the reaction Ru(cod)(CO)3(g) + 8 (CH3)2NNH2(g) → Ru(s) + 8 CH3NCH2(g) + 8 HCN(g) + 3 CO(g) + 14 H2(g) (cod: 1,5-cyclooctadiene) was studied in ωB97M-V with measured sublimation enthalpies (remark: this method missed its lab check), where its heat of reaction at 298 K (ΔH) equals 12.37 eV.
Within CCSD(T) with measured sublimation enthalpies and rev-vdW-DF2's formation energy of the solid, the reaction of gaseous NbCl5 with 13/2 SiH3Cl(g) to give solid NbSi2, 5/4 SiCl4(g), 13/4 SiH2Cl2(g) and 13/2 H2(g) is found to have a heat of reaction at 298 K (ΔH) of -3.95 eV.
Within CCSD(T) with measured sublimation enthalpies, the reaction Rh(hfac)(CO)2(g) + 8/7 (CH3)3CNH2(g) → Rh(s) + 45/14 C2H2(g) + 8/7 HCN(g) + 4 CO(g) + 6 HF(g) (hfac: hexafluoroacetylacetonate) is found to have a heat of reaction at 298 K (ΔH) of 8.35 eV.
the reaction Ni(PF3)4(g) + Al(C2H5)3(g) → NiAl(s) + 4 PF3(g) + 3 C2H4(g) + 3/2 H2(g) was studied in ωB97M-V with measured sublimation enthalpies and rev-vdW-DF2's formation energy of the solid (remark: this method missed its lab check), where its heat of reaction at 298 K (ΔH) equals 2.24 eV.
Within CCSD(T) with measured sublimation enthalpies, MoCl4(g) + 4/3 (CH3)3CNH2(g) = Mo(s) + 4/3 CH3C(CH2)CH3(g) + 2/3 N2(g) + 4 HCl(g) is found to have a heat of reaction at 298 K (ΔH) of 0.85 eV.
the reaction Ir(acac)(CO)2(g) + 6 Al(CH3)2Cl(g) → IrAl3(s) + AlH2(acac)(g) + 2 AlCl3(g) + 6 C2H2(g) + 2 CO(g) + 11 H2(g) (acac: acetylacetonate) was studied in ωB97M-V with measured sublimation enthalpies and rev-vdW-DF2's formation energy of the solid (remark: this method missed its lab check), where its heat of reaction at 298 K (ΔH) equals 15.66 eV.
Within ωB97M(2) with measured sublimation enthalpies, the reaction Ir(C2H4)2Cp(g) + 49/2 O3(g) → Ir(s) + 9 CO2(g) + 49/2 O2(g) + 13/2 H2O(g) (remark: the same calculation in ωB97M-V missed its lab check) is found to have a heat of reaction at 298 K (ΔH) of -99.08 eV.
Within ωB97M(2) with measured sublimation enthalpies and rev-vdW-DF2's formation energy of the solid, the net deposition reaction Ni(PF3)4 (g) + 2 SiH3Cl (g) -> NiSi2 (s) + 4 PF3 (g) + 2 H2 (g) + 2 HCl (g) (remark: the same calculation in ωB97M-V missed its lab check) is found to have a heat of reaction at 298 K (ΔH) of 3.80 eV.
the reaction Ti(N(CH3)2)4(g) + 3/2 [AlI3]2(g) + 5/2 H2(g) → Al3Ti(s) + 4 CH3NCH2(g) + 9 HI(g) was studied in ωB97M-V with measured sublimation enthalpies and rev-vdW-DF2's formation energy of the solid (remark: this method missed its lab check), where its heat of reaction at 298 K (ΔH) equals 13.76 eV.
the reaction 3 IrCl(CO)3(g) + 13 SiH2I2(g) → Ir3Si5(s) + 13/2 SiI4(g) + 3/2 SiCl2(g) + 9 CO(g) + 13 H2(g) was studied in ωB97M(2) with measured sublimation enthalpies and rev-vdW-DF2's formation energy of the solid (remark: the same calculation in ωB97M-V missed its lab check), where its heat of reaction at 298 K (ΔH) equals -0.26 eV.
the reaction 6 Pt(CH3)2(cod)(g) + 5 SiHCl3(g) → Pt6Si5(s) + 6 CH2CHCCH(g) + 12 C2H2(g) + 7 H2(g) + 12 CH3(g) + 15 HCl(g) (cod: 1,5-cyclooctadiene) was studied in CCSD(T) with measured sublimation enthalpies and rev-vdW-DF2's formation energy of the solid, where its heat of reaction at 298 K (ΔH) equals 59.90 eV.
Within ωB97M-V with measured sublimation enthalpies and rev-vdW-DF2's formation energy of the solid, the reaction Rh(C2H4)2Cp(g) + Al(CH3)3(g) + 20/17 H2(g) → RhAl(s) + 19/17 CpH(g) + 2 C2H4(g) + 41/17 CH4(g) (remark: this method missed its lab check) is found to have a heat of reaction at 298 K (ΔH) of -3.41 eV.